DFT results

* FNa2RbTe in P4/mmm: SevenNet-0 (machine-learned potential) (remark: without LO-TO splitting) highest phonon wavenumber at q = 0 (without LO–TO splitting) 235 cm⁻¹
* TaNbRh4Al6 in I4/mmm: DFT (PBEsol) average volume per atom 14 A^3/atom